First-principles data

When the oxygen–oxygen complex (O_C–O_C) in diamond (C) (charge -2, C2h symmetry, atom: the other of the defect's two O, with 2 C as neighbours) is calculated with r²SCAN, the C–O–C valence angle is 129 degrees.